| compound | space group | theory | result |
|---|---|---|---|
| Mg-Cu-Al compound MgCu3Al2 | P4/mmm | r²SCAN | absorptive part of the interband relative permittivity at 0.5 eV 46; absorptive part of the interband relative permittivity at 0.75 eV 20; absorptive part of the interband relative permittivity at 1 eV 26; absorptive part of the interband relative permittivity at 1.25 eV 37; absorptive part of the interband relative permittivity at 1.5 eV 38; absorptive part of the interband relative permittivity at 2 eV 32 |
| Sr3MnTi2O9 | P-3m1 | r2SCAN+U | me* 1.40 mₑ |
| Zr8Fe2Rh | C2/m | r²SCAN | EFG tensor eigenvalue Vzz for Fe 7.03 ×10²¹ V/m²; asymmetry parameter η of the Fe EFG tensor 0.17; EFG tensor eigenvalue Vzz for Rh 2.47 ×10²¹ V/m²; asymmetry parameter η of the Rh EFG tensor 0.81 |
| Ti-In-Sn compound Ti6InSn | Pm-3 | r²SCAN | single-crystal elastic constant C11 226 GPa; single-crystal elastic constant C12 55.2 GPa; single-crystal elastic constant C44 51.9 GPa |